Calculated properties

W2Fe3Al2 (R3m) | PBEsol | lattice constant a: 4.037 Å | lattice constant c: 19.61 Å
TaMo3S7Te (P3m1), neutral Ta_i, cell size N_atoms = 36 | HSE12s | density of states within about 0.4 eV of the Fermi level: 0.176 states/eV per atom
NbV3Cu8 (C2/m) | r²SCAN | formation energy: 0.13 eV/atom
In5Al3As8 (Pm), neutral v_In (site 2 of 5), 32 atoms per supercell, pure elements as reference | PBEsol (remark: doubtful) | formation energy: 3.12 eV